With RPBE ΔSCF on r2SCAN+rVV10 geometries, we obtain for a surface Mo atom (bonded to O and 10 Mo, and to O of the adsorbate; 1.1 Å below the adsorbate-free surface's top heavy atom; one of 3 alike) beside reacted Ti(OiPr)4 (split into C9H21O3Ti (on Mo and O) and C3H7O (on Mo)) on half-monolayer (2×1) phase of O in triply coordinated sites on Mo(110) (coverage 0.55 × 10¹⁴ cm⁻²) (remark: its lab check passed, but had no case like this; other products may be lower) a binding energy of the Mo 3d5/2 photoemission line (zero at the Fermi level, calibrated using one measured line) of 228.16 eV and a ΔEB(Mo 3d5/2) relative to the substrate line of 0.26 eV.

With r2SCAN+rVV10, we obtain for the etch step *ReBr3 + *Br → ReBr4(g) (the Re is an adatom, and takes Br from the terrace) on Re(0001) + 3.8 Br nm⁻² (terrace) (lateral cell area of 1.05 nm²) (remark: not checked against measurements; other bonds change too; the open-shell product is less sure) a maximum energy climb along the path through desorption, from any state to a later one of 6.74 eV.

With PBEsol on HSE06 geometries, we obtain for the Hf-F pair (Hf_{Y}–F_{O}) in cubic yttrium oxide (space group Ia-3) (charge -1, spin 1/2, on the Y site with 6 O at a mean 2.28 Å, about C1 symmetry, nucleus: F with 3 Y at 2.26 to 2.38 Å, part of the defect, 2.32 Å from the atom with the most spin) a ∫(ρ↑ − ρ↓) dV over the atom's Voronoi cell of 0.005 electrons.

With r2SCAN with half a core hole, we obtain for an O atom (neighbours Ga at 1.85 Å (which has 4 O), Zn at 1.99 Å (4 O), Zn at 2.00 Å (4 O), In at 2.44 Å (5 O); 1.94 Å from the defect) at an O vacancy (charge +2; the missing O was bonded to 1 In and 2 Zn; nearest metals Zn at 2.0 Å, In at 2.2 Å, Zn at 2.4 Å, Ga at 2.7 Å and Ga at 2.7 Å) in amorphous InGaZnO4 (1 eV broadening, energy scale calibrated to ZnO's measured peak) (remark: such values missed their lab check; a learned potential made the glass) a X-ray absorption onset E_onset at the O K edge (0.25 Mb criterion) of 532.07 eV, a center of gravity of the O K-edge absorption from 528 to 548 eV of 538.68 eV, an O K-edge XAS peak position (1st of 3 peaks) of 534.7 eV, an O K-edge XAS peak position (peak 2 of 3) of 536.3 eV and an O K-edge XANES peak position (peak 3 of 3) of 540.8 eV.

With harmonic transition-state theory on RPBE//rev-vdW-DF2, we obtain for the reaction Si2H6* → SiH3SiH2* + H* on Si-terminated C54-TiSi2(111) precovered with 15.4 F per nm² (1.36 nm² cell) (remark: the layer has a lower arrangement that the search missed; the surface itself rearranges; counts from the reactant's rearranged layer; the top may be too high, as its layer is in a higher form than the reactant's; may include a further rebuilding of the surface) a log10 of the probability of reaction per impinging gas molecule at 300 °C, provided the layer does not block it of -25.4.

Calculations on the etch step HF(g) → F (on 1 Al) + H (on 1 O), with the surface's O-Al and O-Al parted (HF splitting its H-F bond, starting over Al and O) on non-crystalline Al2O3 bearing 7.2 fluorine atoms per nm² (periodic slab with a lateral area of 1.11 nm²) with r2SCAN+rVV10 (remark: not checked against measurements; one patch of a glass that a learned potential made; the surface is metastable, as it has a lower form) yield an adsorption energy E_ads before reaction (negative = exothermic) of -1.01 eV and an energy of reaction (infinitely separated reactants to product) of -1.40 eV.

With r2SCAN molecular dynamics, we obtain for the recoil ejection of H from the surface of hydroxylated monoclinic HfO2(-111), with 2.3 terminal OH, 2.3 bridging OH and 2.3 H2O per nm² (kick along the outward normal to the H atom, which has 1 H-O bond to the surface and is outermost, 1.31 nm² cell at 0 K, one trajectory after a recoil of 5.961 eV) a force on hydrogen directed back towards the surface at 1.68 fs of 5.31 eV/Å, a force on hydrogen directed back towards the surface at 3.88 fs of 4.66 eV/Å, a force on hydrogen directed back towards the surface at 7.79 fs of 1.12 eV/Å, a force on hydrogen directed back towards the surface at 14.72 fs of -0.02 eV/Å, a force on hydrogen directed back towards the surface at 22.02 fs of 0.02 eV/Å and a force on hydrogen directed back towards the surface at 29.37 fs of 0.02 eV/Å.

With detailed balance with unit sticking on rev-vdW-DF2, we obtain for NH3 adsorbed on Al-terminated D023-ZrAl3(110) (remark: this method missed its lab check on binding energies) a lg(k_des/s⁻¹) at T = 200 °C of 6.1, a lg(k_des/s⁻¹) at T = 300 °C of 7.6 and a lg(k_des/s⁻¹) at T = 400 °C of 8.6.